Computed values

Compound & System & Theory & Remark & Local magnetic moment on the Cr atom from Hirshfeld partitioning [μB] & net spin moment [μB] \\
\hline
one Cr atom on free-standing graphene with a divacancy whose 4 rim atoms are replaced by O & at the transition state for passing through & r2SCAN+rVV10 & the spin state depends on the k-mesh & 3.61 & 3.7 \\